We ran MACE-MPA-0 (machine-learned potential) on WSi8 (space group I4/mmm) and found that its heat of formation is 0.35 eV/atom. We ran HSE06+BSE on Br3F (space group Cmc21) (at 6 GPa) and found that its electron–hole binding energy of the lowest direct excitonic state is 0.788 eV.